DFT results

At the r2SCAN level, monoclinic CdBeSe₂ in Cm (at 600 kelvin) shows a wavenumber below which vibrational modes carry 50% of the heat current of 33 cm-1 and a wavenumber below which vibrational modes carry 90% of the heat current of 111 cm-1. According to r2SCAN+rVV10, tetragonal Al₂Te₅ in I4/m (at 300 kelvin) has a wavenumber below which vibrational modes carry 50% of the heat current of 32 cm-1 and a wavenumber below which vibrational modes carry 90% of the heat current of 91 cm-1. At the r2SCAN+rVV10 level, K2B2Se7 in C2/c (at 300 K) shows a wavenumber below which vibrational modes carry 50% of the heat current of 25 cm-1 and a wavenumber below which vibrational modes carry 90% of the heat current of 90 cm-1. At the r2SCAN level, tetragonal garnet CaGeO₃ (at 600 kelvin) shows a wavenumber below which vibrational modes carry 50% of the heat current of 62 cm-1 and a wavenumber below which vibrational modes carry 90% of the heat current of 151 cm-1. According to r2SCAN+U, hexagonal Ba₃FeRu₂O₉ in P6₃/mmc (at 600 kelvin) has a wavenumber below which vibrational modes carry 50% of the heat current of 58 cm-1 and a wavenumber below which vibrational modes carry 90% of the heat current of 189 cm-1. According to r2SCAN, tetragonal Ag₂GaBO₄ in I4̄ (at 300 kelvin) has a wavenumber below which vibrational modes carry 50% of the heat current of 54 cm-1 and a wavenumber below which vibrational modes carry 90% of the heat current of 188 cm-1. According to r2SCAN, trigonal Yb₃P₆O₆N₈ in P3̄ (at 600 kelvin) has a wavenumber below which vibrational modes carry 50% of the heat current of 383 cm-1 and a wavenumber below which vibrational modes carry 90% of the heat current of 736 cm-1. At the r2SCAN level, rhombohedral Sr₃PtO₆ in R3̄ (at 600 kelvin) shows a wavenumber below which vibrational modes carry 50% of the heat current of 44 cm-1 and a wavenumber below which vibrational modes carry 90% of the heat current of 116 cm-1. At the r2SCAN level, ScIn3S6 in P21/m (at 300 K) shows a wavenumber below which vibrational modes carry 50% of the heat current of 39 cm-1 and a wavenumber below which vibrational modes carry 90% of the heat current of 127 cm-1. According to r2SCAN, Al2O3 in C2/m (at 600 K) has a wavenumber below which vibrational modes carry 50% of the heat current of 109 cm-1 and a wavenumber below which vibrational modes carry 90% of the heat current of 478 cm-1. At the r2SCAN level, orthorhombic Mn₃B₄ in Immm (at 300 kelvin) shows a wavenumber below which vibrational modes carry 50% of the heat current of 132 cm-1 and a wavenumber below which vibrational modes carry 90% of the heat current of 203 cm-1. According to r2SCAN+rVV10, BaYCuSe3 in Cmcm (at 300 K) has a wavenumber below which vibrational modes carry 50% of the heat current of 44 cm-1 and a wavenumber below which vibrational modes carry 90% of the heat current of 128 cm-1. According to r2SCAN+rVV10, orthorhombic NbO₂I in Pnma (at 300 kelvin) has a wavenumber below which vibrational modes carry 50% of the heat current of 62 cm-1 and a wavenumber below which vibrational modes carry 90% of the heat current of 298 cm-1. According to r2SCAN+rVV10, Rb3KS2 in P-4m2 (at 300 K) has a wavenumber below which vibrational modes carry 50% of the heat current of 31 cm-1 and a wavenumber below which vibrational modes carry 90% of the heat current of 66 cm-1. According to r2SCAN, tetragonal Nb₃B₂ in P4/mbm (at 300 kelvin) has a wavenumber below which vibrational modes carry 50% of the heat current of 168 cm-1 and a wavenumber below which vibrational modes carry 90% of the heat current of 210 cm-1. According to r2SCAN, tetragonal Be₂GeSiN₄ in I4̄ (at 600 kelvin) has a wavenumber below which vibrational modes carry 50% of the heat current of 141 cm-1 and a wavenumber below which vibrational modes carry 90% of the heat current of 452 cm-1. According to r2SCAN, GeIrS in P21/c (at 600 K) has a wavenumber below which vibrational modes carry 50% of the heat current of 70 cm-1 and a wavenumber below which vibrational modes carry 90% of the heat current of 119 cm-1. At the r2SCAN+rVV10 level, orthorhombic Ba₂ScInS₅ in Cmc2₁ (at 600 kelvin) shows a wavenumber below which vibrational modes carry 50% of the heat current of 39 cm-1 and a wavenumber below which vibrational modes carry 90% of the heat current of 114 cm-1. According to r2SCAN, fluorite-type PtAl2 in Fm-3m (at 600 K) has a wavenumber below which vibrational modes carry 50% of the heat current of 76 cm-1 and a wavenumber below which vibrational modes carry 90% of the heat current of 253 cm-1. According to r2SCAN+U, trigonal MnAs₂O₆ in P3̄1m (at 600 kelvin) has a wavenumber below which vibrational modes carry 50% of the heat current of 107 cm-1 and a wavenumber below which vibrational modes carry 90% of the heat current of 396 cm-1. At the r2SCAN+U level, trigonal NiZrTeO₆ in P3̄1c (at 300 kelvin) shows a wavenumber below which vibrational modes carry 50% of the heat current of 64 cm-1 and a wavenumber below which vibrational modes carry 90% of the heat current of 259 cm-1. According to r2SCAN, AgPdF4 in C2/m (at 300 K) has a wavenumber below which vibrational modes carry 50% of the heat current of 50 cm-1 and a wavenumber below which vibrational modes carry 90% of the heat current of 202 cm-1. According to r2SCAN+rVV10, cinnabar (HgS) in P3₂21 (at 300 kelvin) has a wavenumber below which vibrational modes carry 50% of the heat current of 28 cm-1 and a wavenumber below which vibrational modes carry 90% of the heat current of 80 cm-1. According to r2SCAN, CuSO4·H2O in P-1 (at 300 K) has a wavenumber below which vibrational modes carry 50% of the heat current of 56 cm-1 and a wavenumber below which vibrational modes carry 90% of the heat current of 164 cm-1.